Calculated properties

Task: estimate the optB88-vdW//r2SCAN+rVV10 result for the reaction CoCp2 → C10H9Co* + H* (by C-H scission; CoCp2 = bis(cyclopentadienyl)cobalt) at a full inhibitor layer of (dimethylamino)trimethylsilane (bound by SiMe3(NMe2) → SiC5H14N* + ½ H2; 1.9 per nm²), less one molecule per cell, on pristine Ru(0001) (1.57 nm² cell) (remark: not checked against measurements).
Answer: ΔE_rxn (separated reactants → adsorbed products) -1.83 eV